[LAK on r2SCAN geometries] amorphous oxide of In and Ga in the atomic ratio 1:1, O atom (neighbours In at 2.10 Å (which has 7 O), In at 2.10 Å (5 O), In at 2.17 Å (4 O), In at 2.28 Å (7 O); 2.95 Å from the defect) at an O vacancy (charge +1; the missing O was bonded to 3 In and 1 Ga; nearest metals Ga at 2.1 Å, In at 2.1 Å, In at 2.3 Å, In at 2.5 Å and Ga at 3.3 Å) (remark: not checked against measurements; a learned potential made the glass; this form is never the stable one in HSE06): isotropic ¹⁷O hyperfine coupling = -68.0 MHz, principal ¹⁷O hyperfine value (smallest in size) = -57.4 MHz, principal ¹⁷O hyperfine value (middle in size) = -57.6 MHz, principal ¹⁷O hyperfine value (largest in size) = -88.8 MHz
[LAK on r2SCAN geometries] amorphous In-Ga-Zn-O (In:Ga:Zn = 5:1:3), O atom (neighbours In at 2.00 Å (which has 5 O), In at 2.04 Å (5 O), In at 2.09 Å (6 O); 2.96 Å from the defect) at an O vacancy (charge +1; the missing O was bonded to 3 In and 1 Zn; nearest metals Zn at 1.8 Å, In at 2.2 Å, In at 2.3 Å, In at 2.5 Å and In at 3.6 Å) (remark: not checked against measurements; a learned potential made the glass; it may ionize in a larger cell; this form is never the stable one in HSE06): isotropic ¹⁷O hyperfine coupling = -37.0 MHz, principal ¹⁷O hyperfine value (smallest in size) = -28.6 MHz, principal ¹⁷O hyperfine value (middle in size) = -28.9 MHz, principal ¹⁷O hyperfine value (largest in size) = -53.5 MHz
[LAK on r2SCAN geometries] amorphous oxide of Ga and Zn in the atomic ratio 5:1, O atom (neighbours Ga at 1.85 Å (which has 4 O), Zn at 1.88 Å (4 O), Zn at 1.91 Å (5 O); 5.19 Å from the defect) at an O vacancy holding one H (charge 0; as H on metal; the missing O was bonded to 3 Ga; nearest metals Ga at 1.8 Å, Ga at 1.9 Å, Ga at 2.3 Å, Ga at 2.9 Å and Ga at 3.3 Å) (remark: not checked against measurements; a learned potential made the glass; this form is never the stable one in HSE06): isotropic ¹⁷O hyperfine coupling = -77.0 MHz, principal ¹⁷O hyperfine value (smallest in size) = -63.0 MHz, principal ¹⁷O hyperfine value (middle in size) = -63.0 MHz, principal ¹⁷O hyperfine value (largest in size) = -106 MHz
[r²SCAN] amorphous phase of InGaZnO4 (3 K/ps quench), O atom (neighbours Ga at 1.95 Å (which has 5 O), Zn at 2.04 Å (4 O), In at 2.25 Å (5 O), In at 2.42 Å (6 O); 2.68 Å from the defect) at an O vacancy (charge +1; the missing O was bonded to 3 In and 1 Zn; nearest metals In at 2.1 Å, Zn at 2.2 Å, In at 2.6 Å, In at 3.1 Å and In at 3.3 Å) (remark: not checked against measurements; a learned potential made the glass; it may ionize in a larger cell; this form is never the stable one in HSE06): isotropic ¹⁷O hyperfine coupling = -88.0 MHz, principal ¹⁷O hyperfine value (smallest in size) = -82.0 MHz, principal ¹⁷O hyperfine value (middle in size) = -83.0 MHz, principal ¹⁷O hyperfine value (largest in size) = -99.0 MHz
[HSE06 on r2SCAN geometries] amorphous In-Ga-Zn oxide (In:Ga:Zn = 5:1:6), O atom (neighbours Zn at 1.92 Å (which has 4 O), In at 2.05 Å (6 O), Zn at 2.11 Å (4 O), In at 2.22 Å (6 O); 2.54 Å from the defect) at interstitial H (charge 0; as H on metal; nearest metals Zn at 1.7 Å, In at 2.3 Å, In at 2.5 Å, In at 3.1 Å and Zn at 3.2 Å) (remark: a learned potential made the glass; the structure isn't a minimum in HSE06; this form is never the stable one in HSE06): isotropic ¹⁷O hyperfine coupling = -18.9 MHz, principal ¹⁷O hyperfine value (smallest in size) = -0.8 MHz, principal ¹⁷O hyperfine value (middle in size) = -1.2 MHz, principal ¹⁷O hyperfine value (largest in size) = -54.7 MHz
[r²SCAN] amorphous oxide of Ga and Zn in the atomic ratio 1:5, O atom (neighbours Ga at 1.80 Å (which has 3 O), Zn at 1.94 Å (4 O), Zn at 2.00 Å (5 O); 3.05 Å from the defect) at an O vacancy (charge +1; the missing O was bonded to 2 Ga and 1 Zn; nearest metals Ga at 1.4 Å, Ga at 1.7 Å, Zn at 2.6 Å, Zn at 3.1 Å and Zn at 3.2 Å) (remark: not checked against measurements; a learned potential made the glass; the structure isn't a minimum in HSE06; this form is never the stable one in HSE06): isotropic ¹⁷O hyperfine coupling = -18.1 MHz, principal ¹⁷O hyperfine value (smallest in size) = -5.2 MHz, principal ¹⁷O hyperfine value (middle in size) = -5.4 MHz, principal ¹⁷O hyperfine value (largest in size) = -43.8 MHz
[HSE06 on r2SCAN geometries] amorphous Ga2O3, O atom (neighbours Ga at 1.87 Å (which has 4 O), Ga at 1.89 Å (4 O), Ga at 2.14 Å (5 O); 2.82 Å from the defect) at an O vacancy (charge +1; the missing O was bonded to 3 Ga; nearest metals Ga at 1.7 Å, Ga at 2.0 Å, Ga at 2.3 Å, Ga at 3.1 Å and Ga at 3.6 Å) (remark: not checked against measurements; a learned potential made the glass; this form is never the stable one in HSE06): isotropic ¹⁷O hyperfine coupling = -69.4 MHz, principal ¹⁷O hyperfine value (smallest in size) = -58.3 MHz, principal ¹⁷O hyperfine value (middle in size) = -58.9 MHz, principal ¹⁷O hyperfine value (largest in size) = -91.0 MHz
[HSE06 on r2SCAN geometries] amorphous In-Ga-Zn-O (In:Ga:Zn = 2:1:1), O atom (neighbours Ga at 1.90 Å (which has 4 O), In at 2.11 Å (4 O), In at 2.17 Å (5 O); 2.44 Å from the defect) at an O vacancy (charge +1; the missing O was bonded to 3 In and 1 Zn; nearest metals In at 2.1 Å, Zn at 2.2 Å, In at 2.3 Å, In at 2.5 Å and Ga at 3.3 Å) (remark: not checked against measurements; a learned potential made the glass; it may ionize in a larger cell; this form is never the stable one in HSE06): isotropic ¹⁷O hyperfine coupling = -108 MHz, principal ¹⁷O hyperfine value (smallest in size) = -102 MHz, principal ¹⁷O hyperfine value (middle in size) = -103 MHz, principal ¹⁷O hyperfine value (largest in size) = -118 MHz
[r²SCAN] amorphous In-Ga-Zn oxide (In:Ga:Zn = 1:4:1), O atom (neighbours Ga at 1.78 Å (which has 3 O), Ga at 1.90 Å (5 O), In at 2.20 Å (5 O); 2.95 Å from the defect) at an O vacancy (charge +1; the missing O was bonded to 1 In and 2 Ga; nearest metals Ga at 1.5 Å, Ga at 1.8 Å, In at 2.2 Å, Ga at 3.4 Å and In at 3.4 Å) (remark: not checked against measurements; a learned potential made the glass; this form is never the stable one in HSE06): isotropic ¹⁷O hyperfine coupling = -35.6 MHz, principal ¹⁷O hyperfine value (smallest in size) = -20.3 MHz, principal ¹⁷O hyperfine value (middle in size) = -20.7 MHz, principal ¹⁷O hyperfine value (largest in size) = -65.7 MHz
[LAK on r2SCAN geometries] amorphous In-Ga-Zn-O (In:Ga:Zn = 1:1:2), O atom (neighbours Zn at 1.88 Å (which has 3 O), Zn at 2.02 Å (4 O), In at 2.18 Å (5 O), Zn at 2.19 Å (4 O); 2.6 Å from the defect) at an O vacancy (charge +1; the missing O was bonded to 2 In and 2 Zn; nearest metals In at 2.0 Å, Zn at 2.0 Å, In at 2.5 Å, Zn at 2.6 Å and Zn at 3.5 Å) (remark: not checked against measurements; a learned potential made the glass; this form is never the stable one in HSE06): isotropic ¹⁷O hyperfine coupling = -24.3 MHz, principal ¹⁷O hyperfine value (smallest in size) = -16.7 MHz, principal ¹⁷O hyperfine value (middle in size) = -16.8 MHz, principal ¹⁷O hyperfine value (largest in size) = -39.5 MHz
[HSE06 on r2SCAN geometries] amorphous oxide of In and Zn in the atomic ratio 1:2, O atom (neighbours In at 2.15 Å (which has 4 O), In at 2.17 Å (5 O), In at 2.23 Å (4 O); 4.99 Å from the defect) with the most spin in its sphere at an O vacancy (charge +1; the missing O was bonded to 2 In and 2 Zn; nearest metals Zn at 2.1 Å, Zn at 2.2 Å, In at 2.3 Å, In at 2.6 Å and Zn at 3.3 Å) (remark: not checked against measurements; a learned potential made the glass; it may ionize in a larger cell; this form is never the stable one in HSE06): isotropic ¹⁷O hyperfine coupling = -127 MHz, principal ¹⁷O hyperfine value (smallest in size) = -98.0 MHz, principal ¹⁷O hyperfine value (middle in size) = -98.0 MHz, principal ¹⁷O hyperfine value (largest in size) = -184 MHz
[r²SCAN] amorphous oxide of In and Ga in the atomic ratio 2:1, O atom (neighbours Ga at 2.02 Å (which has 5 O), In at 2.05 Å (4 O), In at 2.10 Å (5 O); 2.67 Å from the defect) at an O vacancy (charge +1; the missing O was bonded to 4 In; nearest metals In at 1.9 Å, In at 2.1 Å, In at 2.3 Å, In at 2.5 Å and Ga at 3.4 Å) (remark: not checked against measurements; a learned potential made the glass; it may ionize in a larger cell; this form is never the stable one in HSE06): isotropic ¹⁷O hyperfine coupling = -58.2 MHz, principal ¹⁷O hyperfine value (smallest in size) = -44.9 MHz, principal ¹⁷O hyperfine value (middle in size) = -45.2 MHz, principal ¹⁷O hyperfine value (largest in size) = -84.5 MHz